DFT results

At the PBEsol on r2SCAN+rVV10 geometries level, a free-standing (001) film of 6 cation layers cut from antipolar orthorhombic (Pbca) HfO2 (indexed on a 10.0 × 5.2 × 5.0 Å cell, with 2 × (O replaced by NH) on each face per 52 Å² cell) (remark: not checked against measurements; sensitive to the arrangement of H) shows a vacuum-level difference ΔE_vac between the two sides (absolute value) of 0.00 eV.

At the PBE0-D3(BJ) on r2SCAN+rVV10 geometries level, one NO molecule in hydrogenated amorphous silicon, with 10% H (modelled as H12Si108) (at one cell's lowest site, centred 2.74 Å from the nearest atom of the undisturbed glass, closest contact O to H 2.59 Å) (remark: not checked against measurements; a learned potential made the glass; the search can miss sites where the gas takes an electron or reacts; for the intact gas, which may also react with the glass) shows a solution energy (relative to the free gas, negative if bound) of -0.30 eV.

According to RPBE, a 4-atom Au cluster on bare TiN(111), ending in Ti (unreacted with the surface) (remark: the same calculation in r2SCAN+rVV10 missed its lab check; the program warned about an electronic state; the slab's magnetism may be an artefact) has an energy of the heaped or upright form less the flat-lying form of 1.32 eV.

According to ωB97X-D3(BJ) (ωB97X-V for some structures), the gas-phase oxidative addition Ru(PhEt) + H2 → RuH2(PhEt) (PhEt: ethylbenzene) has a ΔS_rxn at 298 K and 1 bar of -124.3 J/(mol K) and a ΔZPVE from reactants to products of 18.7 kJ/mol.